Computed values

HSE predicts that a-Sn-Zn-O (Sn:Zn = 1:1) containing an H_i defect (EF at the CBM, referenced to ½H₂) (remark: a learned potential made the glass; the activation energy is too high, to judge by measurements on In-Ga-Zn oxides) has a standard deviation over samples of the minimum E_form plus long-range migration barrier, charge state +1 of 0.08 eV.
HSE gives interstitial H in amorphous In-Hf-Zn oxide (In:Hf:Zn = 3:1:2) (Fermi level at the conduction band minimum, against ½H2) (remark: a learned potential made the glass; the activation energy is too high, to judge by measurements on In-Ga-Zn oxides) a standard deviation over samples of the minimum E_form plus long-range migration barrier, charge state +1 of 0.08 eV.
r²SCAN gives a-In-Si-O (In:Si = 14:1) containing an H_i defect (EF at the CBM, referenced to ½H₂) (remark: a learned potential made the glass; the activation energy is too high, to judge by measurements on In-Ga-Zn oxides) a standard deviation over samples of the minimum E_form plus long-range migration barrier, charge state +1 of 0.07 eV.
HSE predicts that a-In-Ga-O (In:Ga = 1:5) containing an H_i defect (EF at the CBM, referenced to ½H₂) (remark: a learned potential made the glass; the activation energy is too high, to judge by measurements) has a standard deviation over samples of the minimum E_form plus long-range migration barrier, charge state +1 of 0.12 eV.